Computed values

DFT-PBEsol gives Ba2LaPO6 (#225) a density of 6.533 g/cm³, a mean distance to the nearest neighbour of 2.040 Å, a lattice constant a of 8.191 Å and a mean distance from the P site to its 6 nearest neighbours of 1.747 Å.
Experiment gives PbTiO3 (Pm-3m) a = 3.964 Å (cubic perovskite, cubic phase). Experiment gives PbTiO3 (P4mm) a density of 7.9 g/cm³ (single crystal). DFT-PBE gives cubic lead titanate a density of 8.075 g/cm³, a mean distance to the nearest neighbour of 2.147 Å, a lattice constant a of 3.965 Å and a mean distance from the Ti site to its 6 nearest neighbours of 1.982 Å.
DFT-PBE predicts that MnCoNiSi (#216) has a density of 7.281 g/cm³, a mean distance to the nearest neighbour of 2.459 Å, a lattice constant a of 5.678 Å and a mean distance from the Si site to its 8 nearest neighbours of 2.459 Å.
DFT-PBE predicts that CdMnS2 (#160) (remark: not the ground state) has a density of 3.994 g/cm³, a mean distance to the nearest neighbour of 2.455 Å, a lattice constant a of 4.092 Å, a lattice constant c of 19.91 Å and a mean distance from the S site to its 4 nearest neighbours of 2.502 Å.
rVV10 predicts that TiCoTe4 (P2/m) has a density of 6.515 g/cm³, a mean distance to the nearest neighbour of 2.661 Å, a lattice constant a of 6.337 Å, a lattice constant b of 3.821 Å, a lattice constant c of 6.497 Å and a β of the conventional cell of 90.40 °.
DFT (LDA) gives InAlO3 (#194) a density of 5.908 g/cm³, a mean distance to the nearest neighbour of 1.925 Å, a lattice constant a of 3.230 Å, a lattice constant c of 11.81 Å and a mean distance from the Al site to its 5 nearest neighbours of 1.867 Å.
DFT-PBE gives NaMn2InTe4 (#121) a density of 4.569 g/cm³, a mean distance to the nearest neighbour of 2.772 Å, a lattice constant a of 6.606 Å, a lattice constant c of 12.62 Å and a mean distance from the Na site to its 4 nearest neighbours of 3.027 Å.
In the lab, Co (Fm-3m) shows a density of 8.8 g/cm³ (fcc, 298 K). DFT-PBEsol gives Co (Fm-3m) (remark: doubtful) a density of 9.426 g/cm³.
When MoN (P-6m2) is measured, a = 2.86, c = 2.8 Å (Bh (WC type)). When MoN (hexagonal) is measured, the density is 9.2 g/cm³ (298 K). DFT-PBE predicts that delta1-molybdenum mononitride has a density of 8.970 g/cm³, a mean distance to the nearest neighbour of 2.186 Å, a lattice constant a of 2.872 Å, a lattice constant c of 2.850 Å and a mean distance from the Mo site to its 6 nearest neighbours of 2.186 Å.
DFT (LDA) predicts that CoAl2 (#164) (spins alternating (10-11) planes) has a density of 4.813 g/cm³ and a mean distance to the nearest neighbour of 2.403 Å.
As measured, unstrained Cu12As4S13 (tennantite, I-43m) has a density of 4.641 g/cm³ (299 K, X-ray cell volume). DFT-PBEsol gives Cu12As4S13 (#217) (+2% biaxial strain in the (001) plane) a density of 4.777 g/cm³, a mean distance to the nearest neighbour of 2.236 Å, a shortest distance from Cu to its first shell of neighbours of 2.200 Å, a longest distance from Cu to its first shell of neighbours of 2.280 Å and a strain normal to the (001) plane of -2.566 %.
DFT-r2SCAN gives Sn2SiC (#8) a density of 5.224 g/cm³, a mean distance to the nearest neighbour of 2.152 Å, a lattice constant a of 16.64 Å, a lattice constant b of 3.324 Å, a lattice constant c of 6.578 Å and a β of the conventional cell of 104.2 °.
DFT-r2SCAN predicts that RhCu5Al6 (Pmmm) has a density of 6.218 g/cm³ and a mean distance to the nearest neighbour of 2.556 Å.
DFT-PBEsol gives TiTaSiGe (Pmmm) a density of 8.818 g/cm³, a mean distance to the nearest neighbour of 2.579 Å, a lattice constant a of 3.571 Å, a lattice constant b of 4.606 Å, a lattice constant c of 7.544 Å and a mean distance from the Ta site to its 12 nearest neighbours of 2.853 Å.
When CuZr (amorphous, metallic glass) is measured, the density is 7.33 g/cm³. DFT-PBEsol predicts that CuZr (#166) has a density of 7.375 g/cm³, a mean distance to the nearest neighbour of 2.808 Å, a lattice constant a of 3.024 Å, a lattice constant c of 13.20 Å and a shortest distance from Cu to another atom of 2.808 Å.
DFT-PBE gives Mo2GeSn (P-6m2) (at 4 GPa) a density of 9.242 g/cm³, a mean distance to the nearest neighbour of 2.615 Å and a mean distance from the Mo site to its 4 nearest neighbours of 2.615 Å.
r2SCAN+D3(BJ) predicts that SrCaBr4 (#129) has a density of 3.706 g/cm³, a mean distance to the nearest neighbour of 2.904 Å, a lattice constant a of 5.612 Å, a lattice constant c of 12.73 Å and a mean distance from the Ca site to its 5 nearest neighbours of 2.806 Å.
DFT-r2SCAN gives TlNbS3 (Pnma) a density of 5.546 g/cm³, a mean distance to the nearest neighbour of 2.512 Å, a lattice constant a of 9.318 Å, a lattice constant b of 3.519 Å, a lattice constant c of 14.37 Å and a mean distance from the Nb site to its 6 nearest neighbours of 2.488 Å.
DFT-PBEsol predicts that Pb2Mg3S4Se (#44) has a density of 4.196 g/cm³, a mean distance to the nearest neighbour of 2.577 Å, a lattice constant a of 4.175 Å, a lattice constant b of 4.242 Å, a lattice constant c of 31.04 Å and a mean distance from the Mg site to its 4 nearest neighbours of 2.485 Å.
DFT-r2SCAN predicts that HfNbN2 (#164) has a density of 11.23 g/cm³, a mean distance to the nearest neighbour of 2.219 Å, a lattice constant a of 3.052 Å, a lattice constant c of 10.98 Å and a mean distance from the Nb site to its 6 nearest neighbours of 2.229 Å.
DFT-PBEsol gives ZrPtGe (#131) a density of 10.04 g/cm³ and a mean distance to the nearest neighbour of 2.686 Å.
DFT-PBE gives SbGaP2 (#115) a density of 4.124 g/cm³, a mean distance to the nearest neighbour of 2.486 Å, a lattice constant a of 3.991 Å, a lattice constant c of 6.408 Å and a mean distance from the Sb site to its 4 nearest neighbours of 2.729 Å.
Experimentally, ZnSe (F-43m) has a density of 5.263 g/cm³ (stilleite, cubic, 298 K, X-ray cell volume) and a = 5.668 Å (sphalerite, 298 K). DFT-PBEsol predicts that zinc selenide (ZnSe) has a density of 5.348 g/cm³, a mean distance to the nearest neighbour of 2.442 Å, a lattice constant a of 5.639 Å and a shortest distance from Zn to another atom of 2.442 Å.
DFT (LDA) predicts that Hf3ZrO8 (#25) has a density of 9.856 g/cm³, a mean distance to the nearest neighbour of 2.055 Å, a lattice constant a of 3.536 Å, a lattice constant b of 7.071 Å, a lattice constant c of 5.085 Å and a mean distance from the Zr site to its 4 nearest neighbours of 2.068 Å.